First-principles data

Calculations on a neutral P vacancy in KH3Cu2P2O8F2 (C2/m) (36-atom cell) with r2SCAN meta-GGA yield a mean radial displacement of the defect's first coordination shell (positive outward) of 0.061 Å and a greatest distance moved by any host atom of 0.713 Å.